Ga2Al4N3P3 [Cm], neutral Ga vacancy (3-fold site), 24-atom cell
functional: HSE06
calculated E$_{gap}$ (HOMO-LUMO): 0.000 eV
maximum local spin moment: 0.342 Bohr magnetons

Sc$_{3}$PTe(010) slab [P2$_{1}$/m], 3.9 Å film
functional: TM
D(E) averaged from about 0.2 eV below to about 0.2 eV above E$_{F}$: 1.005 states/eV per atom